Simulation summary

Ga$_2$GeTe [I-42d]
functional: DFT-PBEsol
formation energy: -0.16 eV per atom

Mg-Cu-In compound Mg$_4$Cu$_3$In [P4/mmm]
functional: hybrid DFT (HSE06)
formation energy: -0.08 eV per atom

Mo$_2$S$_3$Se [Pm]
functional: DFT (LDA)
formation energy: -1.00 eV per atom

Mg$_3$STe$_2$ [Imm2]
functional: DFT (r2SCAN)
formation energy: -1.23 eV per atom

Lu-Ag-Zn compound LuAgZn$_2$ [Fm-3m]
functional: hybrid DFT (HSE06)
remark: doubtful: it includes the strain energy of another functional's geometry
formation energy: -0.24 eV per atom

RbKAu$_4$P$_2$ (rubidium potassium gold phosphide) [I-4]
functional: rMS-RPBEl
remark: doubtful: it relaxed to a cell whose proportions differ from the given one's by over 8%
formation energy: -0.42 eV per atom

ZrTi$_2$SSe$_5$ [Cm]
functional: optB88-vdW
formation energy: -1.31 eV per atom

TaNb$_2$RuN$_4$ (tantalum niobium ruthenium nitride) [P3m1]
functional: PET-MAD-S 1.6 (machine-learned potential)
formation energy: -0.79 eV per atom